DFT results

- TiN(111) with a mixed O/OH termination (O:OH = 2:1) filling all sites of the next N layer, surface Ti atom (bonded to 3 O, and to 2 O of the adsorbate; 0.8 Å above the adsorbate-free surface's top heavy atom) beside intact adsorbed O2, coverage 1.08 × 10¹⁴ cm⁻²: r2SCAN ΔSCF on r2SCAN+rVV10 geometries (remark: its lab check passed, but had no case like this; an idealized termination; its calibration, in a metal, may not carry over; at best metastable, as a reacted form is lower; a bond of the surface opens) Fermi-referenced Ti 2p3/2 XPS binding energy calibrated to a single measured peak 456.08 eV
- clean C54 TiSi₂(001) surface, surface Ti atom (bonded to H and 8 Si, and to Si of the adsorbate; 0.1 Å above the adsorbate-free surface's top heavy atom) beside intact adsorbed SiH2Cl2, coverage 0.64 × 10¹⁴ cm⁻²: RPBE ΔSCF on r2SCAN+rVV10 geometries (remark: its lab check passed, but had no case like this; the thin slab distorts; the surface is metastable, as it has a lower form; its calibration, in a metal, may not carry over; at best metastable, as a reacted form is lower) Fermi-referenced Ti 2p3/2 XPS binding energy calibrated to a single measured peak 453.90 eV